{"compound": "clean (110) surface of tungsten", "system": "O atom (in CO; bonded to C, and to W of the surface) of the adsorbed product of the step Ru(dmbd)(CO)3 → Ru(dmbd)(CO)2* + CO* (dmbd = 2,3-dimethylbutadiene), coverage 0.88 × 10¹⁴ cm⁻²", "method": "PBEsol ΔSCF on r²SCAN+rVV10 geometries", "remark": "not checked against measurements; the product may have lower forms", "O 1s core-level shift relative to O bonded to C in gas-phase Ru(dmbd)(CO)3, with the work function of the adsorbate-free surface added [eV]": -3.02}
{"compound": "amorphous InGaZnO4 (a-InGaZnO4)", "system": "O atom (of a hydroxyl; neighbours Zn at 2.02 Å (which has 5 O), Zn at 2.08 Å (4 O), In at 2.39 Å (6 O); H at 0.979 Å; 0.98 Å from the defect) at interstitial H (charge +1; as a hydroxyl; nearest metals Zn at 2.4 Å, Zn at 2.5 Å, Zn at 2.5 Å, In at 2.7 Å and Ga at 2.9 Å)", "method": "HSE06 ΔSCF on r²SCAN geometries", "remark": "a learned potential made the glass; without the cell's charged background, about 0.2 eV higher per unit of positive charge", "ΔBE(O 1s) relative to the O mean in the defect-free film [eV]": 1.13}
{"compound": "amorphous In-Ga-Zn-O (In:Ga:Zn = 3:1:1)", "system": "O atom (of those within 4 Å) whose 1s level changes most at an O vacancy (charge 0)", "method": "HSE06 ΔSCF on r²SCAN geometries", "remark": "not checked against measurements; a learned potential made the glass; some sites may ionize in a larger cell; some sites include a lasting rearrangement of the glass", "mean O 1s core-level binding-energy shift over 16 sites (relative to the O mean in the defect-free film) [eV]": 0.15, "minimum ΔE_B(O 1s) over 16 sites, referenced to the mean for O in the defect-free film [eV]": -0.56, "XPS binding-energy shift of O 1s from the oxygen average in the defect-free film (highest value among 16 sites) [eV]": 0.78, "O 1s XPS BE shift variability between sites (1 SD, n = 16) [eV]": 0.42, "O 1s BE shift vs. the defect-free film's O mean (average of the 3 sites with 3 In as bonded neighbors) [eV]": -0.40, "average O 1s BE shift for the 3 sites with 3 In and 1 Ga nearest neighbors (vs. the O mean in the defect-free film) [eV]": 0.55}
{"compound": "alpha-quartz SiO2", "space_group": "P3221", "system": "C on O's site, charge +2, atom: O with 1 C at 1.28 Å and 1 Si at 1.79 Å, 1.2 Å from the defect", "method": "r²SCAN ΔSCF", "remark": "such values missed their lab check; less sure, as charge may have moved towards the hole", "O 1s XPS chemical shift relative to the defect-free host [eV]": 3.90, "screening contribution to the O 1s binding-energy shift with respect to the pristine crystal [eV]": -0.89}
{"compound": "all-amorphous Al2O3-on-SiO2 stack", "system": "O atom (bonded to 3 Al at 1.79 to 1.84 Å; 2.5 Å from the defect's centre; 5.2 Å into the amorphous Al2O3 from the interface) at an O vacancy (charge -2; 4.4 Å into the amorphous Al2O3 from the interface) in a stack", "method": "r²SCAN ΔSCF on HSE06 geometries", "remark": "atoms' shifts narrowly missed their lab check; one small model of the interface; includes a wider rearrangement of the stack", "O 1s binding energy shift with respect to the same atom without the defect [eV]": -1.11}
{"compound": "a-HfO2/a-SiO2 capacitor with TiN(001) top and bottom electrodes and an extra 1.7 O atoms per nm²", "system": "O atom (bonded to 1 Al at 1.89 Å, 2 Hf at 2.07 to 2.16 Å and 1 Ti at 2.22 Å; bonded to the added Al; 2.1 Å into the amorphous HfO2 from the electrode's outer plane) at Al on N's site (2.3 Å into the amorphous HfO2 from the electrode's outer plane) in a stack", "method": "LAK ΔSCF on r²SCAN geometries", "remark": "atoms' shifts narrowly missed their lab check; one small model of the interface; includes a wider rearrangement of the stack; atoms move off their sites", "O 1s binding energy shift with respect to the same atom without the defect [eV]": 1.31}
{"compound": "monoclinic hafnium oxide", "space_group": "P21/c", "system": "interstitial boron (B_{i}), charge +3, atom: O with 1 B at 1.43 Å and 3 Hf at 2.18 to 2.32 Å, 1.4 Å from the defect", "method": "PBEsol ΔSCF on r²SCAN geometries", "remark": "such values missed their lab check", "O 1s core-level shift relative to the same site in the perfect crystal [eV]": 2.15, "O 1s XPS chemical shift vs. the mean of all oxygen sites in the defect-free crystal [eV]": 1.91}
{"compound": "amorphous ternary oxide containing indium and zinc in a mole ratio of 1 to 1", "system": "O atom (neighbours Zn at 1.97 Å (which has 3 O), In at 2.24 Å (5 O), In at 2.28 Å (6 O), In at 2.31 Å (5 O); 2.75 Å from the defect) at an O vacancy holding one H (charge +1; as H on metal; the missing O was bonded to 2 In and 1 Zn; nearest metals Zn at 1.9 Å, In at 1.9 Å, In at 2.1 Å, Zn at 3.4 Å and Zn at 3.5 Å)", "method": "LAK ΔSCF on r²SCAN geometries", "remark": "not checked against measurements; a learned potential made the glass; without the cell's charged background, about 0.2 eV higher per unit of positive charge", "ΔBE(O 1s) relative to the O mean in the defect-free film [eV]": 0.20}
{"compound": "SiO2/Si(111) stack", "system": "O atom (bonded to 2 Si at 1.62 Å with an angle of 130°; 2.8 Å from the defect's centre; 2.4 Å into the amorphous SiO2 from the interface) at an O vacancy (charge 0; 3.8 Å into the amorphous SiO2 from the interface) in a stack", "method": "HSE06 ΔSCF", "remark": "atoms' shifts narrowly missed their lab check; one small model of the interface", "O 1s XPS peak shift toward higher binding energy from the average position inside the amorphous SiO2 before the defect is introduced [eV]": -0.23}
{"compound": "β-gallium oxide", "system": "oxygen self-interstitial (O_{i}), charge 0, on the O site with 3 Ga at 1.84 to 1.94 Å, atom: O with 1 O at 1.45 Å and 2 Ga at 1.86 to 1.92 Å, bonded to the defect's own O", "method": "PBEsol ΔSCF on r²SCAN geometries", "remark": "such values missed their lab check", "O 1s core-level shift relative to the same site in the perfect crystal [eV]": 1.83, "O 1s XPS chemical shift vs. the mean of all oxygen sites in the defect-free crystal [eV]": 1.61}
{"compound": "alpha-alumina", "space_group": "R-3c", "system": "aluminum–oxygen divacancy (V_{Al}–V_{O}), charge -1, atom: O with 3 Al at 1.74 to 1.84 Å, 2.0 Å from the defect", "method": "PBEsol ΔSCF on r²SCAN geometries", "remark": "such values missed their lab check", "O 1s XPS chemical shift relative to the defect-free host [eV]": -1.79}
{"compound": "cubic yttrium oxide", "space_group": "Ia-3", "system": "yttrium-site tin (Sn_{Y}), charge -1, on the Y site with 6 O at 2.28 Å, atom: O with 3 Y at 2.17 to 2.27 Å and 1 Sn at 2.55 Å, 2.5 Å from the defect", "method": "PBEsol ΔSCF on r²SCAN geometries", "remark": "such values missed their lab check", "O 1s XPS chemical shift relative to the defect-free host [eV]": -0.70}